Computed values

Task: estimate the DFT-r2SCAN result for Rh2Pd4Pt5 in C2/m.
Answer: electronic density of states N(E_F) with SO coupling 1.22 per eV per atom

Task: estimate the DFT-r2SCAN result for Cu2Ir7La3 in R-3m, no. 166.
Answer: electronic density of states N(E_F) with SO coupling 0.65 per eV per atom and spin-orbit-corrected cohesive energy E_coh 5.93 eV atom⁻¹

Q: What does DFT-r2SCAN give for Ir4MnY2Ge3 in P-4m2, no. 115?
A: The electronic density of states N(E_F) with SO coupling is 0.46 per eV per atom.

Task: estimate the DFT-r2SCAN result for Ga4Co2Hf3 in P-6, no. 174.
Answer: electronic density of states N(E_F) with SO coupling 0.36 per eV per atom

Q: What does DFT-r2SCAN give for La2Ir2Ge in C2/c?
A: The electronic density of states N(E_F) with SO coupling is 0.54 per eV per atom.

Q: What does DFT-r2SCAN give for Ba2CaGa3Sn4 in P-4m2?
A: The electronic density of states N(E_F) with SO coupling is 0.47 per eV per atom.

Task: estimate the DFT-r2SCAN result for TaV2Sb in Ama2.
Answer: electronic density of states N(E_F) with SO coupling 0.38 per eV per atom

Q: What does DFT-r2SCAN give for Ga3Pt4ZrLa2 in P-4m2, no. 115?
A: The electronic density of states N(E_F) with SO coupling is 0.68 per eV per atom.

Task: estimate the DFT-r2SCAN result for IrFe2Mn in P4/mmm, no. 123.
Answer: electronic density of states N(E_F) with SO coupling 0.47 per eV per atom and spin-orbit-corrected cohesive energy E_coh 4.90 eV atom⁻¹

Task: estimate the DFT-r2SCAN result for RuW3Ta4 in Pmmm, no. 47.
Answer: electronic density of states N(E_F) with SO coupling 0.43 per eV per atom and spin-orbit-corrected cohesive energy E_coh 7.60 eV atom⁻¹

Q: What does DFT-r2SCAN give for ordered Ta0.125Nb0.875 in I4/mmm, no. 139?
A: The electronic density of states N(E_F) with SO coupling is 1.41 per eV per atom and the spin-orbit-corrected cohesive energy E_coh is 6.50 eV atom⁻¹.

Task: estimate the DFT-r2SCAN result for Al2Au8La in P-1, no. 2.
Answer: electronic density of states N(E_F) with SO coupling 0.31 per eV per atom

Task: estimate the DFT-r2SCAN result for FeTa5 in C2/m, no. 12.
Answer: electronic density of states N(E_F) with SO coupling 0.84 per eV per atom and spin-orbit-corrected cohesive energy E_coh 7.02 eV atom⁻¹

Task: estimate the DFT-r2SCAN result for Ti4ZnSnC2 in P-6m2.
Answer: electronic density of states N(E_F) with SO coupling 0.32 per eV per atom

Task: estimate the r²SCAN+rVV10 result for InAu2Te4 in I4_1/amd, no. 141.
Answer: electronic density of states N(E_F) with SO coupling 0.36 per eV per atom

Q: What does DFT-r2SCAN give for Pa2N2Po in I4/mmm?
A: The electronic density of states N(E_F) with SO coupling is 1.10 per eV per atom.

Task: estimate the r²SCAN+rVV10 result for PtTe2 in Pnma, no. 62.
Answer: electronic density of states N(E_F) with SO coupling 0.40 per eV per atom

Q: What does r²SCAN+rVV10 give for Bi2AgBa2 in C2/m, no. 12?
A: The electronic density of states N(E_F) with SO coupling is 0.08 per eV per atom.

Task: estimate the DFT-r2SCAN result for Sn3Pt2Sr2 in C2/m, no. 12.
Answer: electronic density of states N(E_F) with SO coupling 0.46 per eV per atom

Q: What does DFT-r2SCAN give for Cu5Pt6Si in Cmmm, no. 65?
A: The electronic density of states N(E_F) with SO coupling is 0.34 per eV per atom and the spin-orbit-corrected cohesive energy E_coh is 4.88 eV atom⁻¹.

Q: What does r²SCAN+rVV10 give for La5GeBi2 in Pnma?
A: The electronic density of states N(E_F) with SO coupling is 0.62 per eV per atom.

Task: estimate the DFT-r2SCAN result for Ga3AuY in I-4m2, no. 119.
Answer: electronic density of states N(E_F) with SO coupling 0.18 per eV per atom

Q: What does DFT-r2SCAN give for Sc2Pd9Sn in P4/mmm?
A: The electronic density of states N(E_F) with SO coupling is 0.48 per eV per atom.

Q: What does DFT-r2SCAN give for Au4GeBi in F-43m, no. 216?
A: The electronic density of states N(E_F) with SO coupling is 0.43 per eV per atom.

Q: What does DFT-r2SCAN give for PtU2Si2 in C2/m, no. 12?
A: The electronic density of states N(E_F) with SO coupling is 0.89 per eV per atom.

Q: What does DFT-r2SCAN give for PdNi2Nb8Sb4 in I-42m, no. 121?
A: The electronic density of states N(E_F) with SO coupling is 0.69 per eV per atom.

Task: estimate the DFT-r2SCAN result for FeMnTa6 in I4/mmm, no. 139.
Answer: electronic density of states N(E_F) with SO coupling 0.56 per eV per atom and spin-orbit-corrected cohesive energy E_coh 6.63 eV atom⁻¹

Q: What does DFT-r2SCAN give for Au3SrGe3 in P2_1/m, no. 11?
A: The electronic density of states N(E_F) with SO coupling is 0.30 per eV per atom.

Task: estimate the DFT-r2SCAN result for Zn2IrTi2 in Cmmm, no. 65.
Answer: electronic density of states N(E_F) with SO coupling 0.57 per eV per atom and spin-orbit-corrected cohesive energy E_coh 4.20 eV atom⁻¹

Q: What does DFT-r2SCAN give for AuNa3Ge4 in Pmmn, no. 59?
A: The electronic density of states N(E_F) with SO coupling is 0.05 per eV per atom.

Q: What does DFT-r2SCAN give for Hf2ScYAs4 in P2/m, no. 10?
A: The electronic density of states N(E_F) with SO coupling is 0.40 per eV per atom.

Q: What does DFT-r2SCAN give for Zn4CuPt2Ba in R-3m, no. 166?
A: The electronic density of states N(E_F) with SO coupling is 0.54 per eV per atom.